Calculations on Mg2Cr2VO2(PO4)3 [P1] with r2SCAN+U yield a density of 3.93 g/cm³ and an energy above competing phases of 104 meV/atom.
With GGA-PBEsol, we obtain for SrGa4ThN6 [Cm] a density of 6.84 g/cm³.
Calculations on NdB2C [P42/mbc] with r2SCAN meta-GGA yield a density of 6.25 g/cm³, an energy above competing phases of 52 meV/atom and a states at Fermi level of 0.18 per eV per atom.
With r2SCAN meta-GGA, we obtain for Li3NiIr5Zn [Cm] a density of 13.89 g/cm³ and a states at Fermi level of 0.432 per eV per atom.
With r2SCAN+U, we obtain for Bi3Ni2TaO9 [P21/c] a density of 9.46 g/cm³.
With r2SCAN meta-GGA, we obtain for Ta3WNi4B4 [Pmn21] a density of 13.03 g/cm³, an energy above competing phases of 6 meV/atom, a cohesive energy of 6.86 eV/atom and a states at Fermi level of 0.45 per eV per atom.
Calculations on AlGe8Sb [R3m] with r2SCAN+rVV10 yield a density of 5.06 g/cm³, an energy above competing phases of 50 meV/atom and a cohesive energy of 3.90 eV/atom.
With r2SCAN meta-GGA, we obtain for Ba5Au(PO4)3 [P63/m] a density of 5.43 g/cm³, an energy above competing phases of 24 meV/atom and a cohesive energy of 5.70 eV/atom.
Calculations on BaAg2P4 [Fddd] with r2SCAN+rVV10 yield a density of 5.25 g/cm³, an energy above competing phases of 37 meV/atom, a cohesive energy of 3.71 eV/atom and a states at Fermi level of 0.08 per eV per atom.
With r2SCAN meta-GGA, we obtain for Sc3Ru3GeSi2 [P-62m] a density of 6.65 g/cm³, an energy above competing phases of 97 meV/atom, a cohesive energy of 5.77 eV/atom and a states at Fermi level of 0.30 per eV per atom.
Calculations on BaRh3Ga2 [P6/mmm] with r2SCAN meta-GGA yield a density of 8.85 g/cm³, an energy above competing phases of -46 meV/atom, a cohesive energy of 4.67 eV/atom and a states at Fermi level of 0.39 per eV per atom.
With r2SCAN meta-GGA, we obtain for WRe8C [P3m1] a density of 20.13 g/cm³, a cohesive energy of 7.58 eV/atom and a states at Fermi level of 0.615 per eV per atom.
Calculations on CsRb2TlRe4Te10 [R3] with r2SCAN+rVV10 yield a density of 6.41 g/cm³, an energy above competing phases of 29 meV/atom and a cohesive energy of 3.90 eV/atom.
With rev-vdW-DF2, we obtain for Ta4MoSe10 [P-3m1] a density of 8.34 g/cm³, an energy above competing phases of 50 meV/atom and a states at Fermi level of 0.70 per eV per atom.
Calculations on MgZnAsI [P3m1] with r2SCAN meta-GGA yield a density of 4.86 g/cm³ and a cohesive energy of 2.47 eV/atom.
With r2SCAN+U, we obtain for CaNi2F6 [P-31m] a density of 3.95 g/cm³ and an energy above competing phases of 15 meV/atom.
With r2SCAN meta-GGA, we obtain for HfTiB4 [P6/mmm] a density of 8.11 g/cm³, an energy above competing phases of 12 meV/atom, a cohesive energy of 7.05 eV/atom and a states at Fermi level of 0.12 per eV per atom.
With r2SCAN meta-GGA, we obtain for CaNi5O10 [C2/m] a density of 4.38 g/cm³, an energy above competing phases of 19 meV/atom and a cohesive energy of 4.63 eV/atom.
With r2SCAN+rVV10, we obtain for HgGa2Si6Se2 [P-3m1] a density of 4.39 g/cm³, an energy above competing phases of 20 meV/atom and a cohesive energy of 3.96 eV/atom.
With r2SCAN meta-GGA, we obtain for Pd6PH2 [Pmma] a density of 10.13 g/cm³, an energy above competing phases of 18 meV/atom, a cohesive energy of 3.90 eV/atom and a states at Fermi level of 0.33 per eV per atom.
Calculations on NbAl3B8 [P6/mmm] with r2SCAN meta-GGA yield a density of 4.17 g/cm³, an energy above competing phases of 26 meV/atom, a cohesive energy of 5.77 eV/atom and a states at Fermi level of 0.19 per eV per atom.
Calculations on Sn2OIF [P21/m] with r2SCAN meta-GGA yield a density of 5.68 g/cm³, an energy above competing phases of 52 meV/atom and a cohesive energy of 3.69 eV/atom.
With r2SCAN+rVV10, we obtain for BiCd2SbI4 [R3m] a density of 6.07 g/cm³, an energy above competing phases of 31 meV/atom and a cohesive energy of 2.23 eV/atom.
Calculations on BeB2S4 [I-4] with r2SCAN meta-GGA yield a density of 2.66 g/cm³, an energy above competing phases of 33 meV/atom and a cohesive energy of 4.65 eV/atom.